BaRh<sub>2</sub>In<sub>5</sub> (Immm) by r2SCAN → bandwidth of hyperbolic dispersion 0.00 eV, average imaginary part of the interband relative permittivity (800–2500 nm) 35
Ta<sub>14</sub>NbRh (Cmmm) by r2SCAN → bandwidth of hyperbolic dispersion 0.00 eV, average imaginary part of the interband relative permittivity (800–2500 nm) 39
MgMnCu4In2 (P4/mmm) by r2SCAN → bandwidth of hyperbolic dispersion 0.00 eV, average imaginary part of the interband relative permittivity (800–2500 nm) 24
Zr<sub>2</sub>NiRh (Amm2) by r2SCAN → bandwidth of hyperbolic dispersion 0.00 eV, average imaginary part of the interband relative permittivity (800–2500 nm) 42
Sr<sub>2</sub>IrZn<sub>3</sub>Ga<sub>4</sub> (P-4m2) by r2SCAN → bandwidth of hyperbolic dispersion 0.00 eV, average imaginary part of the interband relative permittivity (800–2500 nm) 38
Sc<sub>4</sub>InGaC<sub>2</sub> (P-6m2) by r2SCAN → bandwidth of hyperbolic dispersion 0.38 eV, average imaginary part of the interband relative permittivity (800–2500 nm) 20
YPt<sub>5</sub>Sn<sub>2</sub> (Immm) by r2SCAN → bandwidth of hyperbolic dispersion 0.00 eV, average imaginary part of the interband relative permittivity (800–2500 nm) 33
YRhPt<sub>2</sub>Si<sub>2</sub> (P-3m1) by r2SCAN → bandwidth of hyperbolic dispersion 0.12 eV, average imaginary part of the interband relative permittivity (800–2500 nm) 20
Ca<sub>2</sub>ScNi<sub>7</sub>P<sub>3</sub> (I-4m2) by r2SCAN → bandwidth of hyperbolic dispersion 0.04 eV, average imaginary part of the interband relative permittivity (800–2500 nm) 38
Sc<sub>4</sub>ZrN<sub>4</sub> (I4/m) by r2SCAN → bandwidth of hyperbolic dispersion 0.00 eV, average imaginary part of the interband relative permittivity (800–2500 nm) 17
Ba2Au6GaSi2 (R-3m) by r2SCAN → bandwidth of hyperbolic dispersion 0.00 eV, average imaginary part of the interband relative permittivity (800–2500 nm) 32
BaLaZn<sub>2</sub> (P4/mmm) by r2SCAN → bandwidth of hyperbolic dispersion 0.00 eV, average imaginary part of the interband relative permittivity (800–2500 nm) 29